HISS predicts that interstitial C near the polar-face SiO2/4H-SiC interfaces, model 3 (0.6 Å into the amorphous SiO2 from interface 2, the C face, (000-1), of 4H-SiC against SiO2, bonded to 1 C + 1 O at charge +2, bonded to 1 C + 1 H + 2 Si at charge -2) (remark: one site in one model; includes a wider rearrangement of the stack; the defect moves or rebonds away from this site; the same calculation in HSE06 missed its lab check) has a transition level above valence band of 4H-SiC (0/-1) of 3.21 eV and a transition level above valence band of 4H-SiC (-1/-2) of 3.62 eV.